Relaxed structures from a DFT study of interstitial Ru at the 90° Shockley partial in Si (Fd-3m)

They can include metastable forms and reference structures, such as a clean host or a free molecule. Learned potentials proposed many of the starting structures, and made any amorphous part.

The defect in the dipole's cell (RuSi576, charge -1, net moment 1 μB), relaxed in r2SCAN:
577
Lattice="18.8433 -18.9121 -0.0004 21.0148 18.9121 -0.0003 0 0 15.3992" pbc="T T T"
Si 16.45 -12.992 0.044
Si 23.083 -12.99 0.044
Si 18.666 -12.204 0.038
Si 25.255 -12.155 0.035
Si 11.929 -9.856 0.031
Si 14.167 -9.051 -0.002
Si 7.475 -6.657 0.05
Si 9.706 -5.788 0.046
Si 30.72 5.765 0.025
Si 32.944 6.655 0.046
Si 26.256 9.054 0.001
Si 28.496 9.855 0.03
Si 15.163 12.173 0.028
Si 21.752 12.212 0.036
Si 17.337 13.005 0.039
Si 23.967 13 0.046
Si 21.005 -16.151 0.101
Si 16.541 -15.353 0.087
Si 9.697 -3.372 0.067
Si 31.738 -2.77 0.103
Si 5.065 -2.747 0.107
Si 35.341 2.755 0.106
Si 8.648 2.898 0.128
Si 30.775 3.351 0.103
Si 4.338 3.569 0.101
Si 17.236 15.358 0.094
Si 23.868 15.36 0.09
Si 19.413 16.164 0.096
Si 37.934 -0.391 0.182
Si 2.478 0.404 0.19
Si 4.736 -0.391 0.259
Si 35.674 0.404 0.254
Si 9.092 0.62 0.531
Si 31.105 -0.525 0.587
Si 11.362 0.629 1.422
Si 28.955 -0.684 1.659
Si 15.746 -0.396 1.689
Si 24.687 0.402 1.704
Si 26.348 -5.951 1.848
Si 26.388 -3.624 1.82
Si 13.151 -3.474 1.822
Si 19.908 -3.54 1.826
Si 28.588 -2.965 1.84
Si 15.452 -2.742 1.817
Si 22.146 -2.736 1.817
Si 22.422 -0.386 1.76
Si 18.009 0.393 1.752
Si 18.288 2.742 1.812
Si 24.983 2.75 1.825
Si 11.776 2.911 1.782
Si 20.524 3.548 1.826
Si 13.991 3.596 1.8
Si 14.053 5.935 1.84
Si 21.939 -9.853 1.917
Si 15.297 -9.836 1.928
Si 28.52 -9.791 1.863
Si 17.528 -9.053 1.916
Si 24.133 -9.05 1.908
Si 30.734 -6.776 1.858
Si 17.563 -6.69 1.874
Si 24.148 -6.712 1.869
Si 13.086 -5.855 1.877
Si 19.796 -5.899 1.866
Si 32.904 -5.945 1.942
Si 27.282 3.492 1.861
Si 20.632 5.908 1.864
Si 27.34 5.869 1.892
Si 29.603 6.617 1.946
Si 16.259 6.704 1.861
Si 22.866 6.7 1.874
Si 9.686 6.804 1.858
Si 16.28 9.048 1.899
Si 22.899 9.063 1.914
Si 11.904 9.818 1.862
Si 25.13 9.849 1.928
Si 18.476 9.855 1.912
Si 17.687 -16.143 2.02
Si 19.885 -15.353 2.017
Si 13.094 -13.012 1.98
Si 19.781 -12.998 1.97
Si 15.319 -12.206 1.966
Si 21.978 -12.204 1.962
Si 10.815 -9.027 1.956
Si 10.828 -6.622 1.958
Si 6.319 -5.886 1.979
Si 32.834 -3.602 1.993
Si 6.246 -3.513 2.018
Si 34.979 -2.751 2.027
Si 8.467 -2.648 2.027
Si 5.438 2.77 2.036
Si 34.208 3.533 2.039
Si 7.567 3.663 2.039
Si 7.508 5.995 1.967
Si 29.614 9.026 1.953
Si 18.438 12.21 1.955
Si 25.106 12.219 1.965
Si 20.636 13.005 1.966
Si 20.531 15.361 2.012
Si 22.729 16.154 2.022
Si 1.406 -0.398 2.108
Si 39.01 0.409 2.1
Si 31.998 2.683 2.058
Si 34.595 -0.408 2.19
Si 5.807 0.423 2.206
Si 8.086 -0.31 2.389
Si 32.311 0.333 2.361
Si 12.376 -0.304 3.418
Si 25.715 -0.4 3.635
Si 27.987 0.311 3.553
Si 14.671 0.405 3.59
Si 16.556 -3.539 3.749
Si 18.818 -2.751 3.748
Si 25.411 -2.747 3.738
Si 12.027 -2.646 3.739
Si 19.085 -0.399 3.685
Si 21.341 0.408 3.691
Si 14.998 2.749 3.716
Si 21.609 2.76 3.749
Si 17.221 3.535 3.739
Si 10.772 3.76 3.733
Si 18.638 -9.842 3.848
Si 25.224 -9.827 3.838
Si 20.852 -9.05 3.838
Si 27.42 -9.052 3.794
Si 14.169 -9.048 3.849
Si 14.199 -6.667 3.808
Si 20.882 -6.692 3.798
Si 27.422 -6.734 3.777
Si 29.646 -6.071 3.787
Si 16.454 -5.902 3.794
Si 23.095 -5.89 3.79
Si 29.643 -3.773 3.763
Si 23.194 -3.533 3.755
Si 28.402 2.653 3.769
Si 23.871 3.546 3.751
Si 17.326 5.891 3.777
Si 23.971 5.91 3.795
Si 10.779 6.065 3.771
Si 12.998 6.743 3.768
Si 19.539 6.698 3.792
Si 26.224 6.684 3.814
Si 13 9.063 3.788
Si 19.572 9.057 3.83
Si 15.194 9.847 3.822
Si 21.786 9.851 3.843
Si 16.567 -15.348 3.948
Si 16.456 -12.989 3.897
Si 23.081 -12.993 3.894
Si 18.671 -12.202 3.89
Si 25.254 -12.16 3.887
Si 11.93 -9.849 3.882
Si 7.475 -6.656 3.898
Si 9.706 -5.787 3.895
Si 9.696 -3.371 3.917
Si 31.763 -2.875 3.948
Si 30.734 3.384 3.924
Si 30.716 5.798 3.893
Si 32.949 6.664 3.9
Si 26.253 9.063 3.852
Si 28.496 9.856 3.876
Si 15.16 12.185 3.86
Si 21.754 12.211 3.883
Si 17.338 13.005 3.885
Si 23.969 13.001 3.894
Si 17.238 15.358 3.938
Si 23.872 15.36 3.937
Si 19.416 16.163 3.944
Si 21.006 -16.151 3.95
Si 5.068 -2.746 3.954
Si 37.939 -0.392 4.031
Si 2.485 0.404 4.036
Si 35.377 2.759 3.965
Si 8.646 2.898 3.977
Si 4.338 3.567 3.951
Si 4.74 -0.39 4.106
Si 35.678 0.4 4.088
Si 31.32 -0.595 4.349
Si 9.09 0.62 4.381
Si 29.074 -0.616 5.345
Si 11.36 0.629 5.271
Si 15.748 -0.395 5.541
Si 22.4 -0.385 5.621
Si 18.012 0.394 5.606
Si 24.653 0.407 5.574
Si 11.775 2.911 5.631
Si 13.99 3.597 5.649
Si 28.52 -9.799 5.716
Si 30.741 -6.799 5.719
Si 17.559 -6.692 5.726
Si 24.166 -6.693 5.719
Si 13.086 -5.853 5.728
Si 19.791 -5.901 5.719
Si 26.371 -5.924 5.699
Si 26.435 -3.586 5.665
Si 13.151 -3.472 5.673
Si 19.899 -3.541 5.682
Si 28.652 -2.904 5.659
Si 15.453 -2.741 5.668
Si 22.132 -2.736 5.677
Si 18.285 2.744 5.663
Si 24.97 2.753 5.675
Si 20.521 3.549 5.677
Si 27.273 3.489 5.689
Si 14.052 5.935 5.689
Si 20.63 5.909 5.714
Si 27.335 5.87 5.734
Si 16.26 6.7 5.703
Si 22.863 6.701 5.724
Si 9.685 6.797 5.71
Si 16.283 9.042 5.736
Si 11.906 9.8 5.718
Si 13.092 -13.017 5.83
Si 19.788 -12.992 5.821
Si 15.319 -12.209 5.817
Si 21.984 -12.197 5.813
Si 15.294 -9.838 5.779
Si 21.948 -9.843 5.768
Si 17.526 -9.055 5.768
Si 10.814 -9.023 5.807
Si 24.143 -9.037 5.758
Si 10.828 -6.618 5.809
Si 32.917 -5.981 5.799
Si 6.317 -5.882 5.827
Si 7.507 5.991 5.818
Si 29.595 6.636 5.803
Si 29.608 9.039 5.806
Si 22.897 9.065 5.764
Si 18.478 9.852 5.759
Si 25.127 9.854 5.779
Si 18.443 12.207 5.8
Si 25.104 12.224 5.815
Si 20.64 13.003 5.812
Si 17.705 -16.14 5.877
Si 19.899 -15.348 5.872
Si 32.852 -3.648 5.855
Si 6.244 -3.511 5.867
Si 34.985 -2.759 5.874
Si 8.466 -2.647 5.878
Si 39.028 0.411 5.941
Si 31.961 2.659 5.873
Si 5.436 2.768 5.887
Si 34.184 3.522 5.869
Si 7.566 3.66 5.891
Si 20.539 15.358 5.857
Si 22.734 16.153 5.869
Si 1.417 -0.399 5.952
Si 34.623 -0.41 6.041
Si 5.804 0.422 6.058
Si 8.085 -0.31 6.24
Si 32.338 0.315 6.197
Si 12.374 -0.303 7.267
Si 28.058 0.314 7.318
Si 14.669 0.407 7.439
Si 19.084 -0.399 7.543
Si 25.76 -0.391 7.46
Si 27.423 -9.049 7.643
Si 20.888 -6.688 7.648
Si 27.426 -6.729 7.627
Si 29.646 -6.056 7.63
Si 16.454 -5.901 7.646
Si 23.102 -5.884 7.639
Si 29.653 -3.752 7.604
Si 16.554 -3.538 7.601
Si 23.209 -3.527 7.602
Si 18.815 -2.75 7.603
Si 25.432 -2.736 7.583
Si 12.026 -2.645 7.589
Si 21.339 0.409 7.554
Si 28.397 2.662 7.604
Si 14.996 2.75 7.566
Si 21.607 2.762 7.599
Si 17.217 3.542 7.59
Si 23.867 3.551 7.604
Si 10.773 3.757 7.583
Si 17.322 5.899 7.63
Si 23.968 5.914 7.646
Si 10.779 6.061 7.622
Si 12.999 6.736 7.622
Si 19.537 6.7 7.643
Si 13.003 9.055 7.644
Si 16.458 -12.988 7.747
Si 23.083 -12.991 7.745
Si 18.673 -12.2 7.74
Si 25.255 -12.158 7.737
Si 11.93 -9.847 7.731
Si 18.64 -9.84 7.698
Si 25.226 -9.824 7.688
Si 14.169 -9.047 7.699
Si 20.855 -9.047 7.688
Si 14.199 -6.666 7.658
Si 7.472 -6.647 7.747
Si 9.705 -5.785 7.745
Si 30.716 5.803 7.737
Si 26.221 6.685 7.66
Si 32.949 6.666 7.748
Si 19.569 9.059 7.682
Si 26.252 9.065 7.698
Si 15.206 9.816 7.667
Si 21.784 9.852 7.694
Si 28.49 9.87 7.725
Si 15.182 12.142 7.701
Si 21.751 12.213 7.735
Si 17.348 12.996 7.731
Si 23.966 13.002 7.746
Si 21.009 -16.152 7.805
Si 16.559 -15.347 7.791
Si 9.696 -3.369 7.766
Si 31.785 -2.898 7.797
Si 5.066 -2.747 7.807
Si 35.364 2.759 7.806
Si 8.646 2.897 7.828
Si 30.73 3.387 7.753
Si 4.341 3.568 7.804
Si 17.254 15.349 7.78
Si 23.868 15.361 7.79
Si 19.428 16.16 7.788
Si 37.968 -0.393 7.87
Si 2.479 0.402 7.891
Si 35.723 0.404 7.924
Si 4.737 -0.392 7.959
Si 31.331 -0.616 8.155
Si 9.09 0.619 8.232
Si 11.36 0.628 9.123
Si 29.089 -0.598 9.167
Si 15.742 -0.395 9.39
Si 24.709 0.406 9.421
Si 26.378 -5.914 9.548
Si 26.451 -3.573 9.514
Si 13.149 -3.472 9.523
Si 19.909 -3.538 9.53
Si 28.67 -2.885 9.508
Si 15.449 -2.74 9.518
Si 22.148 -2.731 9.524
Si 22.437 -0.382 9.467
Si 18.003 0.397 9.456
Si 18.282 2.746 9.512
Si 24.974 2.756 9.52
Si 11.776 2.91 9.483
Si 27.269 3.493 9.532
Si 13.991 3.595 9.501
Si 20.517 3.552 9.526
Si 14.053 5.934 9.543
Si 15.296 -9.838 9.629
Si 21.95 -9.841 9.618
Si 28.521 -9.797 9.565
Si 17.528 -9.053 9.617
Si 24.146 -9.032 9.608
Si 30.739 -6.785 9.566
Si 17.563 -6.69 9.576
Si 24.172 -6.687 9.568
Si 32.938 -6.029 9.628
Si 13.085 -5.853 9.578
Si 19.797 -5.897 9.569
Si 20.629 5.911 9.564
Si 27.334 5.872 9.577
Si 16.259 6.705 9.562
Si 22.862 6.703 9.575
Si 29.588 6.652 9.64
Si 9.686 6.799 9.559
Si 16.28 9.049 9.602
Si 29.604 9.049 9.648
Si 22.896 9.066 9.615
Si 11.904 9.811 9.566
Si 18.477 9.853 9.613
Si 25.128 9.851 9.629
Si 17.691 -16.143 9.727
Si 19.889 -15.35 9.72
Si 13.093 -13.016 9.678
Si 19.786 -12.993 9.672
Si 15.319 -12.209 9.666
Si 21.984 -12.197 9.664
Si 10.814 -9.023 9.656
Si 10.827 -6.619 9.658
Si 6.317 -5.884 9.681
Si 32.902 -3.715 9.665
Si 6.244 -3.512 9.72
Si 35.005 -2.768 9.711
Si 8.465 -2.648 9.729
Si 31.958 2.665 9.701
Si 5.439 2.769 9.739
Si 34.181 3.523 9.718
Si 7.567 3.661 9.741
Si 7.508 5.993 9.668
Si 18.439 12.207 9.657
Si 25.104 12.221 9.666
Si 20.637 13.003 9.666
Si 20.53 15.359 9.714
Si 22.728 16.153 9.724
Si 1.408 -0.399 9.811
Si 39.014 0.409 9.804
Si 34.666 -0.415 9.857
Si 32.411 0.325 9.936
Si 5.804 0.422 9.909
Si 8.085 -0.311 10.091
Si 12.374 -0.304 11.118
Si 28.127 0.323 11.193
Si 25.81 -0.385 11.321
Si 14.668 0.405 11.291
Si 16.554 -3.538 11.448
Si 18.816 -2.749 11.447
Si 25.448 -2.725 11.433
Si 12.025 -2.646 11.44
Si 19.086 -0.398 11.384
Si 21.343 0.409 11.389
Si 14.998 2.748 11.418
Si 28.393 2.676 11.446
Si 21.606 2.761 11.445
Si 17.22 3.539 11.442
Si 23.865 3.549 11.449
Si 10.774 3.759 11.434
Si 18.64 -9.842 11.547
Si 25.229 -9.821 11.537
Si 14.169 -9.047 11.548
Si 20.855 -9.045 11.538
Si 27.424 -9.045 11.492
Si 14.199 -6.666 11.507
Si 20.892 -6.686 11.497
Si 27.432 -6.725 11.475
Si 29.645 -6.033 11.48
Si 16.453 -5.901 11.494
Si 23.108 -5.878 11.489
Si 29.67 -3.726 11.461
Si 23.222 -3.521 11.451
Si 17.324 5.896 11.482
Si 23.97 5.912 11.494
Si 10.78 6.064 11.472
Si 12.998 6.743 11.472
Si 19.539 6.7 11.495
Si 26.225 6.679 11.51
Si 13.001 9.064 11.494
Si 19.57 9.059 11.534
Si 26.253 9.059 11.549
Si 15.197 9.84 11.534
Si 21.785 9.852 11.546
Si 16.542 -15.354 11.643
Si 16.453 -12.993 11.597
Si 23.083 -12.99 11.595
Si 18.668 -12.203 11.59
Si 25.255 -12.156 11.587
Si 11.931 -9.848 11.58
Si 7.474 -6.655 11.6
Si 9.705 -5.788 11.596
Si 9.695 -3.371 11.617
Si 31.85 -2.986 11.589
Si 30.708 3.429 11.562
Si 30.712 5.826 11.564
Si 32.95 6.666 11.597
Si 28.494 9.858 11.581
Si 15.164 12.174 11.583
Si 21.752 12.212 11.587
Si 17.339 13.002 11.587
Si 23.967 13 11.597
Si 17.236 15.353 11.644
Si 23.868 15.36 11.641
Si 19.413 16.162 11.647
Si 21.006 -16.151 11.653
Si 5.065 -2.747 11.658
Si 37.936 -0.393 11.734
Si 2.479 0.404 11.742
Si 35.342 2.749 11.666
Si 8.648 2.898 11.678
Si 4.339 3.569 11.652
Si 31.471 -0.716 11.804
Si 4.737 -0.391 11.81
Si 35.673 0.393 11.8
Si 9.089 0.619 12.082
Si 29.373 -0.508 12.976
Si 11.359 0.628 12.973
Si 15.747 -0.396 13.239
Si 24.684 0.408 13.242
Si 22.421 -0.384 13.308
Si 18.01 0.395 13.303
Si 11.776 2.91 13.333
Si 28.521 -9.795 13.415
Si 30.732 -6.776 13.416
Si 17.56 -6.693 13.423
Si 24.188 -6.672 13.416
Si 13.085 -5.855 13.428
Si 19.793 -5.9 13.415
Si 26.398 -5.885 13.393
Si 13.15 -3.474 13.372
Si 19.905 -3.541 13.375
Si 26.505 -3.536 13.353
Si 28.721 -2.774 13.359
Si 15.451 -2.742 13.367
Si 22.141 -2.734 13.366
Si 18.287 2.744 13.363
Si 24.969 2.753 13.365
Si 20.524 3.549 13.377
Si 27.262 3.478 13.388
Si 13.991 3.596 13.35
Si 14.053 5.935 13.391
Si 20.632 5.909 13.415
Si 27.334 5.858 13.43
Si 16.259 6.704 13.412
Si 22.865 6.7 13.426
Si 9.686 6.801 13.409
Si 11.902 9.818 13.416
Si 13.079 -13.04 13.529
Si 19.787 -12.99 13.52
Si 15.306 -12.219 13.513
Si 21.986 -12.192 13.512
Si 15.29 -9.846 13.477
Si 21.955 -9.835 13.467
Si 17.522 -9.058 13.466
Si 10.814 -9.029 13.507
Si 24.152 -9.021 13.456
Si 10.827 -6.623 13.508
Si 32.91 -5.964 13.516
Si 6.317 -5.886 13.531
Si 31.891 2.636 13.467
Si 7.508 5.993 13.517
Si 29.594 6.62 13.497
Si 16.28 9.049 13.452
Si 29.609 9.027 13.506
Si 22.898 9.063 13.465
Si 25.13 9.848 13.48
Si 18.476 9.855 13.463
Si 18.438 12.21 13.508
Si 25.105 12.219 13.516
Si 20.636 13.004 13.517
Si 17.69 -16.141 13.572
Si 19.888 -15.348 13.568
Si 32.837 -3.629 13.59
Si 6.244 -3.513 13.569
Si 34.978 -2.757 13.58
Si 8.465 -2.648 13.578
Si 5.438 2.769 13.587
Si 34.128 3.491 13.573
Si 7.567 3.662 13.59
Si 20.53 15.36 13.564
Si 22.728 16.153 13.573
Si 1.405 -0.399 13.658
Si 32.322 0.297 13.671
Si 39.01 0.41 13.652
Si 34.599 -0.413 13.76
Si 5.804 0.422 13.759
Si 8.085 -0.311 13.941
Ru 30.185 1.066 14.566
Si 12.376 -0.304 14.967
Si 25.741 -0.413 15.14
Si 14.67 0.405 15.139
Si 19.088 -0.4 15.234
Si 27.989 0.317 15.225
Si 21.344 0.407 15.239
Si 27.423 -9.04 15.34
Si 20.885 -6.692 15.344
Si 27.428 -6.719 15.323
Si 29.641 -6.023 15.327
Si 16.453 -5.903 15.344
Si 23.099 -5.89 15.334
Si 29.641 -3.712 15.31
Si 16.555 -3.54 15.298
Si 23.208 -3.535 15.291
Si 18.818 -2.751 15.297
Si 25.433 -2.755 15.268
Si 12.026 -2.646 15.289
Si 14.998 2.749 15.266
Si 28.364 2.675 15.327
Si 21.614 2.759 15.298
Si 17.221 3.539 15.291
Si 23.876 3.545 15.304
Si 10.773 3.759 15.283
Si 17.324 5.896 15.331
Si 23.974 5.908 15.345
Si 10.779 6.065 15.321
Si 12.998 6.743 15.319
Si 19.539 6.699 15.343
Si 13 9.063 15.34
Si 18.637 -9.844 15.395
Si 25.227 -9.82 15.386
Si 20.851 -9.05 15.385
Si 14.199 -6.67 15.356
Si 26.229 6.673 15.363
Si 19.57 9.058 15.383
Si 15.197 9.839 15.381
Si 21.786 9.852 15.394
